Compound & Symmetry & System & Theory & Result \\
\hline
CeB₂C & R3̄m & - & r²SCAN+rVV10 & density 6.10 g cm⁻³; signed distance to the hull of all other phases (positive above) -39 meV atom⁻¹; E_coh 6.77 eV atom⁻¹; total DOS at the Fermi energy 0.51 per eV per atom \\
PtPdSi & Pnma & - & r2SCAN meta-GGA & V/N 14.5 Å³ per atom \\
ZrLiTe₂ & P3̄m1 & (0001) face & r²SCAN+rVV10 & work function φ 2.49 eV \\
In₂Ir₂La₃Si₂ & P4̄m2 & - & GGA-PBEsol & net magnetization 0.00 μ_B/atom \\